Calculated properties

formula & system & theory & remark & result \\
\hline
a free-standing (010) film of 4 cation layers cut from polar orthorhombic (Pca21) ZrO2 & polar axis c, in-plane lattice relaxed, with areas as cut, bare & PBEsol on r2SCAN+rVV10 geometries & not checked against measurements & E_surf (mean of both faces) 1.7 J/m^2; ΔE_tot w.r.t. the bulk P21/c phase 748.8 meV per cation; ΔE_bulk of the parent phase relative to the m-phase (P21/c) 52.3 meV per cation; vacuum-level difference ΔE_vac between the two sides (absolute value) 0.00 eV \\
substrate-free Hf0.5Zr0.5O2 film 2 cation layers thick, cut parallel to the (-111) plane of the monoclinic P21/c crystal & alternating Hf/Zr planes, optimized in-plane lattice constants, areas from the as-cut cell, no adsorbates & PBEsol on r2SCAN+rVV10 geometries & not checked against measurements & E_surf (mean of both faces) 1.0 J/m^2; ΔE_tot w.r.t. the bulk P21/c phase 701.8 meV per cation; vacuum-level difference ΔE_vac between the two sides (absolute value) 0.12 eV \\